We ran r²SCAN ΔSCF on r²SCAN+rVV10 geometries on an O atom (in C8H8O2Ru; bonded to C; one of 2 alike) of the adsorbed product of the step Ru(chd)(CO)3 → Ru(chd)(CO)2* + CO (chd = 1,3-cyclohexadiene) on hydroxylated α-Al₂O₃(0001) surface with 15.3 bridging OH groups per nm² (at a coverage of 0.73/nm²) (remark: not checked against measurements; the product may have lower forms) and found that its core-level O 1s binding-energy shift (relative to O bonded to C in gaseous Ru(chd)(CO)3) is -1.85 eV, its initial-state part of the O 1s shift (relative to O bonded to C in gaseous Ru(chd)(CO)3) is -1.03 eV and its final-state (screening) part of the O 1s shift (relative to O bonded to C in gaseous Ru(chd)(CO)3) is -0.82 eV.

We ran PBEsol ΔSCF on r²SCAN+rVV10 geometries on an O atom (in C4H11O2Si; bonded to C and Si) of the adsorbed product of the step O-Si(nPr)(OMe)2* + H2O → O-Si(nPr)(OH)(OMe)* + MeOH (earlier: Si(nPr)(OMe)3 binds at O-H and loses OMe as MeOH) on amorphous SiO2 with 4.1 OH per nm² (coverage 0.69 per nm²) (remark: not checked against measurements; one small patch, and a learned potential made the glass; the surface is metastable, as it has a lower form; the product may have lower forms) and found that its core-level O 1s binding-energy shift (relative to O bonded to C and Si in gaseous Si(nPr)(OMe)3) is -0.09 eV.

We ran HSE06 ΔSCF on an O atom (bonded to 1 C at 1.47 Å and 1 Si at 1.65 Å with an angle of 128°; 1.2 Å into the amorphous SiO2 from the interface) in a stack of SiO2 on 4H-SiC(1-100) (remark: atoms' shifts narrowly missed their lab check; one small model of the interface) and found that its core-level O 1s binding-energy shift (relative to the mean line inside the amorphous SiO2) is -0.32 eV.

When an O atom (of a hydroxyl; neighbours Ga at 1.97 Å (which has 5 O), Ga at 1.99 Å (5 O), Zn at 2.37 Å (5 O); H at 0.990 Å; 0.99 Å from the defect) at interstitial H (charge +1; as a hydroxyl; nearest metals Ga at 2.3 Å, Ga at 2.5 Å, Ga at 2.5 Å, In at 2.6 Å and Zn at 3.0 Å) in In-Ga-Zn oxide (amorphous, 2:2:1 metal atomic ratio) is calculated with HSE06 ΔSCF on r²SCAN geometries (remark: a learned potential made the glass; without the cell's charged background, about 0.2 eV higher per unit of positive charge), the core-level O 1s binding-energy shift (relative to its element's mean in the defect-free film) is 1.58 eV.

We ran HSE06 ΔSCF on an O atom (bonded to 1 Al at 1.76 Å and 2 In at 2.10 to 2.23 Å; 0.1 Å into the amorphous Al2O3 from the interface) in a stack of Al2O3 on In-terminated InAs(001) (remark: atoms' shifts narrowly missed their lab check; one small model of the interface) and found that its core-level O 1s binding-energy shift (relative to the mean line inside the amorphous Al2O3) is -0.89 eV.

When an O atom (bonded to 2 Si at 1.64 Å with an angle of 122°; 2.6 Å from the defect's centre; 2.6 Å into the amorphous SiO2 from the interface) at an O vacancy (charge 0; 2.2 Å into the amorphous SiO2 from the interface) in a stack of SiO₂-covered Si(111) is calculated with HSE06 ΔSCF (remark: atoms' shifts narrowly missed their lab check; one small model of the interface), the core-level O 1s binding-energy shift (relative to the same atom without the defect) is -0.37 eV.

We ran PBEsol ΔSCF on r²SCAN geometries on zinc-site lithium next to an interstitial hydrogen atom in wurtzite ZnO (charge 0, atom: O with 1 H at 0.97 Å and 3 Zn at 2.04 Å, 1.0 Å from the defect) (remark: such values missed their lab check) and found that its core-level O 1s binding-energy shift (relative to the perfect crystal) is 1.82 eV.

When an O atom (neighbours Zn at 1.91 Å (which has 4 O), In at 2.04 Å (5 O), In at 2.10 Å (5 O); 3.45 Å from the defect) at an O vacancy holding one H (charge -1; as H on metal; the missing O was bonded to 2 In and 1 Ga; nearest metals Ga at 2.0 Å, In at 2.7 Å, In at 3.0 Å, In at 3.1 Å and In at 3.4 Å) in In-Ga-Zn oxide (amorphous, 10:1:1 metal atomic ratio) is calculated with HSE06 ΔSCF on r²SCAN geometries (remark: not checked against measurements; a learned potential made the glass; it may ionize in a larger cell; metals trap two of the electrons, and in HSE06 such forms are almost never as stable as charge +1; includes a lasting rearrangement of the glass; without the cell's charged background, about 0.2 eV higher per unit of positive charge), the core-level O 1s binding-energy shift (relative to its element's mean in the defect-free film) is -0.37 eV.